DFT results

one adsorbed Os atom on an Cu(110) substrate
functional: RPBE
remark: the same calculation in r2SCAN+rVV10 missed its lab check on barriers; the adatom is metastable, as it's lower once it enters or rearranges the surface
barrier for replacement of a surface-layer atom by the adatom (exchange process): 0.212 eV